Simulation summary

According to hybrid DFT (HSE06), Ag5Sr [P6/mmm] ((11-20)-plane biaxial strain: +1.5%) has a calculated E_gap of 0.00 eV. At the BEEF-vdW level, In4Sb3Bi [P-43m] shows a lowest optical phonon frequency at Γ (imaginary shown as negative) of 28.76 cm-1. At the DFT (r2SCAN) level, InSc7O12 [Pm] shows a largest normal-mode wavenumber at the simulation cell's Brillouin-zone center of 676.2 cm-1. At the hybrid DFT (HSE06) level, PbAl3Ta2 [Fmmm] shows a calculated E_gap of 0.00 eV. At the SevenNet-0 (machine-learned potential) level, TiMoSi2 [Pmn21] shows a lowest optical phonon frequency at Γ (imaginary shown as negative) of 94.63 cm-1. At the HSE06+D3 level, SiHF3 [Cmc21] shows a calculated E_gap of 10.13 eV. At the hybrid DFT (HSE06) level, NbZrP [I4/mmm] shows a ΔE_f of -1.19 eV per atom. At the r2SCAN+rVV10 level, CdHg3ZnSe5 [Imm2] (at 2 GPa) (remark: doubtful: the gap is so narrow that the bands may be crossed or inverted) shows a calculated minimum direct band gap of 0.076 eV. According to DFT (PBEsol), ZnSc2GeN4 [I-4] ((110)-plane biaxial strain: +1.6%) has a static dielectric constant of 12.6. At the r2SCAN+D3(BJ) level, SnCu2Cl6 [R3] ((0001)-plane biaxial strain: +3%) shows a unit-cell edge length a of 6.545 angstrom, a c lattice constant of 17.42 angstrom, a ρ of 3.534 g cm⁻³, an average nearest-neighbor distance ⟨d_NN⟩ of 2.270 angstrom, a minimum first-shell distance around Cl of 2.237 angstrom and a longest Cl bond length in the first coordination shell of 2.249 angstrom. According to DFT (r2SCAN), AlPd2Nb [P4/mmm] has a ρ(300 K) of 15.9 μΩ-cm. According to MGGAC, Pt2Si [I4/mmm] (sheared by +5.4% between the [110] and [001] axes) has a DOS within ~0.2 eV of E_F of 0.238 states/eV per atom and an average Fermi velocity of 10.97 10⁵ m/s.